DFT results

When HfTiNbAu (P4mm) is calculated with SevenNet-l3i5 (machine-learned potential) (remark: doubtful: it relaxed to a cell whose proportions differ from the given one's by over 8%), the energy of formation is -0.31 eV/atom. We ran HSE on orthorhombic TiNbZn (Imm2) and found that its density of states within about 0.2 eV of the Fermi level is 0.424 states/eV per atom and its mean Fermi velocity is 4.357 10⁵ m/s. When tetragonal CdVPd<sub>2</sub> (P4/mmm) is calculated with GGA-PBEsol, the density of states within about 0.2 eV of the Fermi level is 0.722 states/eV per atom, the mean Fermi velocity is 4.072 10⁵ m/s, the shear modulus (Hill average) is 70.33 GPa, the Young's modulus (Hill average) is 185.4 GPa, the elastic constant C11 is 296.4 GPa and the elastic constant C12 is 80.66 GPa. When SrTiP2O8 (P-3) is calculated with vdW-DF3-opt1, the hole mass (harmonic mean over directions) is 1.880 m_e. We ran HSE on orthorhombic CaZn<sub>4</sub>Se<sub>4</sub>Te (Imm2) and found that its computed band gap is 2.02 eV. When ZrCoAs (F-43m) (+2.4% biaxial strain in the (001) plane) is calculated with r2SCAN-L, the computed band gap is 1.19 eV. When tetragonal GaIn<sub>4</sub>N<sub>5</sub> (I-4m2) is calculated with PET-MAD-S 1.6 (machine-learned potential), the bulk modulus is 146 GPa. We ran GGA-PBEsol on rhombohedral Mg<sub>3</sub>Zn<sub>2</sub>O<sub>5</sub> (R-3m) (-1.6% biaxial strain parallel to (0001)) and found that its lowest optical phonon at the zone centre (negative if imaginary) is 94.22 cm⁻¹, its mean lattice thermal conductivity at 300 K is 11.73 W/(m K), its lattice thermal conductivity across the c axis at 300 K is 13.74 W/(m K), its lattice thermal conductivity along the c axis at 300 K is 7.700 W/(m K) and its mean lattice thermal conductivity at 300 K with a single isotope of each element is 12.10 W/(m K).